Nb3HfO8 (C222); SevenNet-0 (machine-learned potential) (remark: doubtful: it relaxed to a cell whose proportions differ from the given one's by over 8%); minimum optical phonon frequency ω_min at the Γ point (imaginary modes negative) -112.4 cm-1